First-principles data

Within HSE, substitutional Se (Se_Si) in diamond cubic elemental silicon (charge +1, spin 1/2, about Td symmetry, nucleus: Si with 4 Si at 2.34 to 2.36 Å, 2.34 Å from the atom with the most spin, mean of 12 alike) (remark: the isotropic part lacks core polarization) is found to have a smallest-magnitude principal value of the ²⁹Si hyperfine tensor of 5.02 MHz, a ²⁹Si principal hyperfine coupling constant (intermediate in magnitude) of 5.03 MHz and a largest-magnitude principal value of the ²⁹Si hyperfine tensor of 5.71 MHz. Within rev-vdW-DF2, an ordered monolayer of the sulfonic acid C8H18O3S (R-SO3H → RSO3* + H*, R = octyl, H* on a surface anion) on clean monoclinic WO₃(001) (packing density 3.69 molecules/nm², 2 per supercell) (remark: this kind of calculation missed its lab check) is found to have a z_max(molecules) − z_max(uncoated surface), excluding H atoms of 8.3 Å.